Crystal, Symmetry, Case, Functional, Result, expt.
Ga₂AlAsSb₂, P3m1, -, HISS, computed smallest direct gap 0.320 eV, -
ordered Ga₀.₈₇₅Al₀.₁₂₅S, P3m1, -, GW (G₀W₀@HSE06), computed smallest direct gap 3.438 eV, -
In₅GaN₆, C222, -, PBE0, computed smallest direct gap 1.345 eV, -
Na₂TlNbO₄, I-42m, "(001) biaxial strain, ε = -3%", GAM, computed smallest direct gap 3.363 eV, -
BeTe, P4₂/mnm, pressure: 2 GPa, vdW-DF2, computed smallest direct gap 2.360 eV, "BeTe (zinc blende, F-43m) at ambient pressure: smallest direct gap = 4.1 eV (300 K, optical reflection)"
MgAl₂GeN₄, I-42m, -, OFR2, computed smallest direct gap 3.356 eV, -
NaAlAsH, P6₃mc, "uniaxially strained by +2% along [11-20], zero transverse strain", GW (G₀W₀@r2SCAN), computed smallest direct gap 3.686 eV, -
Hf2SnS2Se4, P3m1, +1% uniaxial strain along [11-20], GLLB-SC, computed smallest direct gap 1.930 eV, -
CsK₂Cl₃, P-3m1, -, hybrid DFT (HSE06), computed smallest direct gap 6.284 eV, -
SrGeNb₂O₈, C2/m, "(001) biaxial strain, ε = -1%", SOGGA11-X, computed smallest direct gap 8.109 eV, -
AlBNP, P3m1, +1.5% biaxial strain in the (0001) plane, HSE12s, computed smallest direct gap 2.161 eV, -
Sr₂SnSe₃, P-3m1, -, HSE12s, computed smallest direct gap 1.908 eV, -
MgZn₄S₂Se₃, R3m, -, BLYP, computed smallest direct gap 1.248 eV, -
CaLaAsS, R3m, -, DD-RSH-CAM+SOC, computed smallest direct gap 1.728 eV, -
BaSO4, I41/amd, -, HSEsol, computed smallest direct gap 7.234 eV, -
hafnon (HfSiO₄), -, "uniaxially strained by +1.5% along [001], zero transverse strain", B3PW91, "computed smallest direct gap 7.788 eV; energy relative to the unstrained cell 3.419 meV/atom; uniaxial stress, positive in tension 7.173 GPa", -